First-principles data

[HSE] WCo2Ni, (100) film, about 9 Å thick ({110} on the underlying tetragonal axes), with Ir for the outermost Co: DOS within ~0.2 eV of EF = 0.498 states/eV per atom
[optB88-vdW] Pd7CuAs2 (I4/mmm), (100) surface, 4.0 Å film (remark: doubtful): DOS within ~0.2 eV of EF = 0.412 states/eV per atom
[r²SCAN] Au2PtY (I4/mmm), (100) face, 6.1 Å thick film: DOS within ~0.2 eV of EF = 0.553 states/eV per atom
[optB88-vdW] AsP (P2/m): DOS within ~0.2 eV of EF = 0.150 states/eV per atom
[EV93] PdMoTi2 (Fm-3m), (110) face, 6.6 Å thick film: DOS within ~0.2 eV of EF = 0.962 states/eV per atom
[GGA-PBEsol] PdNi2Zn3 (P4/mmm), (110) surface, 5.9 Å film (remark: doubtful): DOS within ~0.2 eV of EF = 0.419 states/eV per atom
[optB86b-vdW] RhIr2 (I41/amd), (001) face, 11.4 Å thick film: DOS within ~0.2 eV of EF = 1.154 states/eV per atom
[MS-B86bl] PtB (P-3m1), (10-10) face, 10.6 Å thick film: DOS within ~0.2 eV of EF = 0.248 states/eV per atom